- L12 Ni$_{3}$Pd, (110) surface plane, terminated by 2 Ni over NiPd: r2SCAN electron work function 4.37 eV
- orthorhombic AgAlP$_{2}$S$_{6}$ (#43), Cl substituting for S, Wyckoff position 16b at (0.03, 0.27, 0.66): HSE06 ε(1−/1+) − E$_{v}$ 1.56 eV, E$_{c}$ − ε(1−/1+) 1.60 eV